First-principles data

Within r2SCAN+rVV10, MoNa2O4 [No. 62] is found to have a net magnetic moment of 0.00 μB/atom.
Within hybrid DFT (HSE06), Bi8La10O27 [No. 1] is found to have a net magnetic moment of 0.00 μB/atom.
Within DFT (r2SCAN), PdScLu [No. 12] is found to have a net magnetic moment of 0.00 μB/atom.
Within DFT (r2SCAN), TaIrSr2O6 [No. 87] is found to have a net magnetic moment of 0.00 μB/atom.
Ni3LuB2 [No. 65] was studied in DFT (r2SCAN), where its net magnetic moment equals 0.00 μB/atom.
Within r2SCAN+rVV10, GaYCaGeO6 [No. 4] is found to have a net magnetic moment of 0.00 μB/atom.
Zr2GeTe2 [P-3c1] was studied in r2SCAN+D4, where its net magnetic moment equals 0.00 μB/atom.
Within DFT (r2SCAN), Th7N8 [No. 225] is found to have a net magnetic moment of 0.00 μB/atom.